Calculations on Ti$_5$WMn$_4$ in P4/mmm with HSE06 hybrid DFT yield a D(E) averaged from about 0.2 eV below to about 0.2 eV above E$_F$ of 0.865 states/eV per atom. With r2SCAN+D3(BJ)-ATM, we obtain for the (10-10) surface of ScV$_2$B$_6$ in P6/mmm (film thickness 9.1 Å) a D(E) averaged from about 0.2 eV below to about 0.2 eV above E$_F$ of 0.324 states/eV per atom. Calculations on the (110) surface of Mn3Au4 in I4/mmm (7.0 Å film) with r2SCAN meta-GGA (remark: not the ground state) yield a D(E) averaged from about 0.2 eV below to about 0.2 eV above E$_F$ of 0.444 states/eV per atom, a spin polarization near E$_F$ of -18.28 % and a maximum atom-resolved spin moment of 4.418 μB. With r2SCAN+D3(BJ)-ATM, we obtain for the (001) surface of Sr$_3$AgIn in Cmcm (film thickness 5.6 Å) (remark: doubtful) a D(E) averaged from about 0.2 eV below to about 0.2 eV above E$_F$ of 0.920 states/eV per atom. With DFT (PBEsol), we obtain for the (010) surface of Y$_6$PSe$_3$S$_2$ in C2/m (film thickness 11.8 Å) a D(E) averaged from about 0.2 eV below to about 0.2 eV above E$_F$ of 0.423 states/eV per atom. Calculations on a freestanding sheet of NbW$_2$S$_5$Te in Cm (number of layers: 1) with rVV10 yield a D(E) averaged from about 0.2 eV below to about 0.2 eV above E$_F$ of 0.402 states/eV per atom. With r2SCAN meta-GGA, we obtain for the (001) surface of Ca$_4$FeO$_5$ in I4/m (film thickness 9.4 Å) (remark: doubtful: the run may have ended in a false, metastable or unconverged electronic or spin state) a D(E) averaged from about 0.2 eV below to about 0.2 eV above E$_F$ of 0.363 states/eV per atom and a spin polarization near E$_F$ of -100 %. With MVS, we obtain for the (0001) surface of Rh$_3$In$_4$ in R-3m (film thickness 21.7 Å) a D(E) averaged from about 0.2 eV below to about 0.2 eV above E$_F$ of 0.466 states/eV per atom.